{"formula": "CaAg2Se2", "sg": "P-3m1", "case": "(11-20) surface, 4.3 Å film", "xc": "DFT-r2SCAN", "CBM depth below vacuum [eV]": 3.41}
{"formula": "monoclinic ordered GaP₀.₇₅Sb₀.₂₅ (010) surface", "sg": "Cm", "case": "slab thickness = 4.0 Å", "xc": "HISS+SOC", "CBM depth below vacuum [eV]": 3.48}
{"formula": "PtSSe", "case": "sheet", "xc": "DFT-HSE06", "remark": "doubtful", "CBM depth below vacuum [eV]": 4.64}
{"formula": "monoclinic LiAlP₂S₆", "sg": "C2/c", "case": "two-dimensional structure, thickness of 2 layers", "xc": "DFT-r2SCAN", "CBM depth below vacuum [eV]": 3.46}
{"formula": "KIBr2", "sg": "R-3m", "case": "(11-20) surface, 7.9 Å film", "xc": "N12", "CBM depth below vacuum [eV]": 3.61}
{"formula": "cubic KNa₂Sb (110) surface", "sg": "Fm-3m", "case": "slab thickness = 8.2 Å", "xc": "DFT-PBEsol", "CBM depth below vacuum [eV]": 3.11, "observed": "KNa2Sb (Fm-3m): electron affinity 1 eV"}
{"formula": "stannite Cu₂CdGeSe₄ (100) surface", "case": "slab thickness = 5.7 Å", "xc": "DFT-PBEsol", "CBM depth below vacuum [eV]": 4.46}
{"formula": "ordered PbS₀.₅Te₀.₃₇₅Se₀.₁₂₅", "case": "two-dimensional structure", "xc": "DFT-r2SCAN", "remark": "doubtful", "CBM depth below vacuum [eV]": 2.86}